First-principles data

## Th₃Si₅ [P6̄2m, no. 189]
r2SCAN+rVV10 results
V/N: 21.7 Å³ per atom

## BaSbSe2F [P-1]
HSE06 results
theoretical band gap Eg: 1.88 eV

## K₂NaAlP₂ [Ibam, no. 72]
r2SCAN+U ΔSCF, scaled to measurement results
first 4f–5d transition energy of divalent europium in absorption: 1.79 eV
spectral position of the Eu(II) 5d-4f emission: 1.59 eV

## Li₆(SO₄)₂S [C2, no. 5]
r2SCAN results
heat of formation: -1.90 eV per atom

## Ac2BiI2 [R-3m]
r2SCAN+rVV10 results
V/N: 43.6 Å³ per atom

## La₃SbS₃ [P2₁3, no. 198]
r2SCAN+rVV10 results
total magnetic moment per atom: 0.00 μ_B/atom

## KNaSiF₆ [F4̄3m, no. 216]
r2SCAN+U, at the ground state's structure results
estimated 5d level depth (EC − E_5d) of divalent europium: 1.00 eV

## orthorhombic NiSi(011) slab [Pnma, no. 62]
r2SCAN results
r2SCAN E_act for surface dissociation of NH₃ (gas-phase initial state): 0.00 eV
NH₃ dissociation barrier relative to the adsorbed molecule at the r2SCAN level: 0.77 eV
r2SCAN transition-state energy for NH₃ dissociation: -0.15 eV
r2SCAN molecular adsorption energy of NH₃: -0.92 eV
dissociative chemisorption energy of NH₃ with fragments on neighbouring sites at the r²SCAN level: -1.69 eV